gas-phase atomization of FeO to Fe + O by r2SCAN-D4//ωB97X-D3(BJ) (remark: not checked against measurements) → bond dissociation energy at 0 K 4.94 eV